chalcopyrite CuGaS2 (I-42d) by DFT (r2SCAN) -> calculated widest gap near the Fermi level 1.258 eV, calculated gap between filled and empty levels 1.258 eV; vs measured: band gap = 2.54 eV (chalcopyrite, single crystal, 10 K, A-exciton series limit, E parallel c, exciton reflectivity spectra)
ScZrS$_{3}$ (No. 188) by DFT (r2SCAN) -> energy of formation -2.0 eV/atom